Computed values

formula  space group  system  method  result
zinc-blende SnC  F-43m  -  WC  energy relative to the P3m1 structure 1.45 meV/atom
Ag$_2$FeCuP$_2$O$_8$  P$\bar{4}$  +3% [001] uniaxial strain, lateral dimensions fixed  DFT (PBEsol)  largest spin moment on one atom 3.552 μB; energy relative to the unstrained cell 1.335 meV/atom; uniaxial stress, positive in tension 1.071 GPa